{"compound": "Mn1 Pt7 Si2", "space_group": "I4/mmm, tetragonal", "method": "PET-OMat-S (machine-learned potential)", "remark": "not the ground state; without LO-TO splitting", "highest phonon wavenumber at q = 0 (without LO–TO splitting) [cm⁻¹]": 396}
{"compound": "TiPdAu", "space_group": "I4mm", "method": "DFT-PBEsol", "remark": "without LO-TO splitting", "highest phonon wavenumber at q = 0 (without LO–TO splitting) [cm⁻¹]": 218}
{"compound": "Zn2SiF8", "space_group": "C2/m", "method": "DFT-PBEsol", "remark": "without LO-TO splitting", "highest phonon wavenumber at q = 0 (without LO–TO splitting) [cm⁻¹]": 703}
{"compound": "SrHfIr2Al", "space_group": "I-4m2", "method": "DFT-PBEsol", "remark": "without LO-TO splitting", "highest phonon wavenumber at q = 0 (without LO–TO splitting) [cm⁻¹]": 296}
{"compound": "Mo5 V4", "space_group": "C2/m, monoclinic", "method": "DFT-PBEsol", "remark": "without LO-TO splitting", "highest phonon wavenumber at q = 0 (without LO–TO splitting) [cm⁻¹]": 294}
{"compound": "Cu1 Ni1 Sc1", "space_group": "I4mm, tetragonal", "method": "PET-OMat-S (machine-learned potential)", "remark": "without LO-TO splitting", "highest phonon wavenumber at q = 0 (without LO–TO splitting) [cm⁻¹]": 255}
{"compound": "Bi2 Ti1", "space_group": "I4/mcm, tetragonal", "method": "MACE-MPA-0 (machine-learned potential)", "remark": "without LO-TO splitting", "highest phonon wavenumber at q = 0 (without LO–TO splitting) [cm⁻¹]": 205}
{"compound": "Ge3Te4", "space_group": "C2/m", "method": "DFT-PBEsol", "remark": "without LO-TO splitting", "highest phonon wavenumber at q = 0 (without LO–TO splitting) [cm⁻¹]": 205}
{"compound": "Fe5 Hf6 Ni1", "space_group": "Immm, orthorhombic", "method": "DFT-PBEsol", "remark": "without LO-TO splitting", "highest phonon wavenumber at q = 0 (without LO–TO splitting) [cm⁻¹]": 233}
{"compound": "Al2 Mo3 Ti3", "space_group": "R32, rhombohedral", "method": "DFT-PBEsol", "remark": "without LO-TO splitting", "highest phonon wavenumber at q = 0 (without LO–TO splitting) [cm⁻¹]": 337}
{"compound": "ordered Hg0.4Zn0.6Te", "space_group": "R3m, rhombohedral", "method": "Stillinger-Weber (force field)", "remark": "without LO-TO splitting", "highest phonon wavenumber at q = 0 (without LO–TO splitting) [cm⁻¹]": 270}
{"compound": "Sc4TiN4", "space_group": "I4/m", "method": "DFT-PBEsol", "remark": "without LO-TO splitting", "highest phonon wavenumber at q = 0 (without LO–TO splitting) [cm⁻¹]": 601}
{"compound": "Cu2 Fe1 Pt3", "space_group": "Cmmm, orthorhombic", "method": "EAM (force field)", "remark": "without LO-TO splitting", "highest phonon wavenumber at q = 0 (without LO–TO splitting) [cm⁻¹]": 238}
{"compound": "Fe1 Ir2 Ti3", "space_group": "P4/mmm, tetragonal", "method": "PET-OMat-S (machine-learned potential)", "remark": "without LO-TO splitting", "highest phonon wavenumber at q = 0 (without LO–TO splitting) [cm⁻¹]": 303}
{"compound": "Pd4 Si1", "space_group": "P4/nbm, tetragonal", "method": "PET-OMAD-S (machine-learned potential)", "remark": "without LO-TO splitting", "highest phonon wavenumber at q = 0 (without LO–TO splitting) [cm⁻¹]": 383}
{"compound": "Al2BP2As", "space_group": "P3m1", "method": "DFT-PBEsol", "remark": "without LO-TO splitting", "highest phonon wavenumber at q = 0 (without LO–TO splitting) [cm⁻¹]": 694}